Computed values

We ran RPBE ΔSCF on r2SCAN+rVV10 geometries on a surface Ti atom (bonded to 5 N, and to O of the adsorbate; 0.2 Å above the adsorbate-free surface's top heavy atom) beside the adsorbed product of the step MoO2Cl2 → MoO2Cl* + Cl* on bare TiN(100) (coverage 0.86 per nm²) (remark: its lab check passed, but had no case like this; the product may have lower forms) and found that its Ti 2p3/2 core-level shift with respect to the substrate line is 0.55 eV.
We ran RPBE ΔSCF on r2SCAN+rVV10 geometries on a surface Ti atom (bonded to 8 Si, and to N of the adsorbate; level with the adsorbate-free surface's top heavy atom) beside intact adsorbed NF3 on bare C54-TiSi2(001) (coverage 0.64 per nm²) (remark: its lab check passed, but had no case like this; the thin slab distorts; the surface is metastable, as it has a lower form; at best metastable, as a reacted form is lower) and found that its Ti 2p3/2 core-level shift with respect to the substrate line is 0.38 eV.